Simulation summary

Calculations on a Pca2_1 Hf0.5Zr0.5O2 (001) slab in vacuum (6 cation layers) (c-axis polarization, alternating hafnium and zirconium planes, uptake of 1 H2O per face, negative face gaining 1 H⁺ from the positive face, both per 26 Å² cell) with r2SCAN+rVV10 (remark: not checked against measurements; sensitive to the arrangement of H; the k-mesh can miss a band edge) yield an E_vac − E_CBM(bulk) at the positive polar face of 2.27 eV and an electron affinity χ of the negatively poled surface, referenced to the bulk conduction band minimum of 1.18 eV.

Calculations on an m-HfO2 (-111) slab in vacuum (P21/c, 5 cation layers) (uncovered surfaces) with one-shot HSE06 on r2SCAN+rVV10 orbitals and geometries (remark: not checked against measurements; the k-mesh can miss a band edge) yield an electron affinity measured from the bulk EC to the mean of the two surface vacuum levels of 2.27 eV.

With one-shot HSE06 on r2SCAN+rVV10 orbitals and geometries, we obtain for a Pca2_1 ZrO2 (011) slab in vacuum (8 cation layers) (polar along c, each face carrying 3 × 2 F in place of 3 O per 38 Å²) (remark: not checked against measurements; the k-mesh can miss a band edge) an E_vac − E_CBM(bulk) at the positive polar face of 3.31 eV and an electron affinity χ of the negatively poled surface, referenced to the bulk conduction band minimum of 5.04 eV.